## rubidium calcium magnesium antimonide (Rb2CaMgSb2) (space group P-4m2, no. 115), +1% strain along the [001] axis, no transverse cell relaxation
SCAN0 results
theoretical band gap: 2.62 eV

## intermetallic IrRu7 (space group Fm-3m, no. 225), using the IrNi7 cell parameters
PBEsol+DMFT results
largest lasting moment of a d shell in the paramagnet: 0.078 μB
largest instantaneous moment of a d shell: 1.531 μB
mass enhancement of the quasiparticles: 1.127